First-principles data

## YSc$_2$As [Cmcm]
r2SCAN results
magnetic moment: 0.00 Bohr magnetons per atom

## Eu$_2$CuGe$_4$O$_{12}$ [P$\bar{1}$]
r²SCAN+U results
magnetic moment: 0.68 Bohr magnetons per atom

## Hf$_2$Cu$_3$Ag [P4mm]
r2SCAN results
magnetic moment: 0.11 Bohr magnetons per atom

## Cu4FeSe4 [I-42m]
r2SCAN results
magnetic moment: 0.44 Bohr magnetons per atom

## V$_2$NiAl [P4/mmm]
r2SCAN results
magnetic moment: 0.00 Bohr magnetons per atom

## MnTa2Se4 [C2/m]
r2SCAN results
magnetic moment: 0.00 Bohr magnetons per atom

## BaMn2FeSi2O9 [C2]
r²SCAN+U results
magnetic moment: 0.27 Bohr magnetons per atom

## SrAl$_3$AmO$_7$ [Cmm2]
r2SCAN results
magnetic moment: 0.00 Bohr magnetons per atom

## CsNaPuCl$_6$ [P$\bar{3}$1c]
r²SCAN+U results
magnetic moment: 0.44 Bohr magnetons per atom

## Fe$_2$HfSi [Cmcm]
r2SCAN results
magnetic moment: 0.00 Bohr magnetons per atom

## Fe$_2$Al [C2/m]
r2SCAN results
magnetic moment: 1.67 Bohr magnetons per atom

## ScTaVO$_6$ [P4$_2$nm]
r²SCAN+U results
magnetic moment: 0.11 Bohr magnetons per atom

## FeRh [R$\bar{3}$m]
r2SCAN results
magnetic moment: 0.00 Bohr magnetons per atom
expt.: FeRh (CsCl-type, Pm-3m): saturation moment per atom 1.85 μB (polycrystal, 52.0 at.% Rh; high-temperature ferromagnetic phase, extrapolated to 0 K, magnetization)

## K$_3$Am(PO$_4$)$_2$ [P2$_1$/m]
r2SCAN results
magnetic moment: 0.43 Bohr magnetons per atom

## Pu$_3$HfO$_7$ [Cmcm]
r2SCAN results
magnetic moment: 1.27 Bohr magnetons per atom

## CaCrF$_5$ [Immm]
r²SCAN+U results
magnetic moment: 0.00 Bohr magnetons per atom

## TiCoIrGa [F$\bar{4}$3m]
r2SCAN results
magnetic moment: 0.00 Bohr magnetons per atom

## Cu$_2$Cr$_3$GeS$_8$ [R$\bar{3}$m]
r2SCAN results
magnetic moment: 0.00 Bohr magnetons per atom

## Ca$_2$MnSe$_3$ [Pnma]
r2SCAN results
magnetic moment: 0.00 Bohr magnetons per atom

## Fe$_2$Rh$_3$Pt$_4$ [C2/m]
r2SCAN results
magnetic moment: 0.00 Bohr magnetons per atom

## CrP4 [C2/c]
r2SCAN results
magnetic moment: 0.10 Bohr magnetons per atom

## EuPSe3 [P21/c]
r²SCAN+rVV10 results
magnetic moment: 1.40 Bohr magnetons per atom

## WNi$_6$Pd [P4/mmm]
r2SCAN results
magnetic moment: 0.00 Bohr magnetons per atom

## Sc$_5$Sb$_2$Te$_2$ [Cmce]
r2SCAN results
magnetic moment: 0.07 Bohr magnetons per atom